Crystal, Space group, Functional, Remark, Hole mass (harmonic mean over directions) [m_e]
Sc2MnNbO7, Cm, AM05+U, doubtful, 2.891